Computed values

With DFT-PBEsol, we obtain for an α-In2Se3-type monolayer of Al2Se3 in its polar form (polar phase with the 4-fold metal lower and the 6-fold metal upper, field D/ε0 out of plane, upward positive, no ionic relaxation) (remark: not checked against measurements) a frozen-ion polarizability normal to the layers per area divided by the vacuum permittivity ε_0 (slope of potential jump vs. field) of 7.99 Å.
With DFT-PBEsol, we obtain for a CuInP2S6-type monolayer of AgBiP2Se6 in its polar form (taken dipole up, perpendicular applied field D/ε0, positive when pointing up, clamped-ion) (remark: not checked against measurements) a frozen-ion polarizability normal to the layers per area divided by the vacuum permittivity ε_0 (slope of potential jump vs. field) of 5.60 Å.